DFT results

[r2SCAN meta-GGA] Co₂Pt₃Cu (No. 123): Co 3d PDOS at E_F (states/eV/Co atom) = 1.06, Pt 5d PDOS at E_F (states/eV/Pt atom) = 0.36, Cu 3d PDOS at E_F (states/eV/Cu atom) = 0.20
[r2SCAN meta-GGA] Sc8Sb3PTe4 (R-3m): Sc 3d PDOS at E_F (states/eV/Sc atom) = 1.00, Sb 5s PDOS at E_F (states/eV/Sb atom) = 0.004, Sb 5p PDOS at E_F (states/eV/Sb atom) = 0.073, P 3p PDOS at E_F (states/eV/P atom) = 0.039, Te 5s PDOS at E_F (states/eV/Te atom) = 0.005, Te 5p PDOS at E_F (states/eV/Te atom) = 0.086
[r2SCAN+U] Ag₃CrF₈ (No. 21): Ag 4d PDOS at E_F (states/eV/Ag atom) = 0.21, Cr 3d PDOS at E_F (states/eV/Cr atom) = 0.22, F 2p PDOS at E_F (states/eV/F atom) = 0.048
[r2SCAN meta-GGA] HoCr₄Al₈ (No. 139): Ho 5d PDOS at E_F (states/eV/Ho atom) = 0.42, Cr 3d PDOS at E_F (states/eV/Cr atom) = 0.41, Al 3p PDOS at E_F (states/eV/Al atom) = 0.14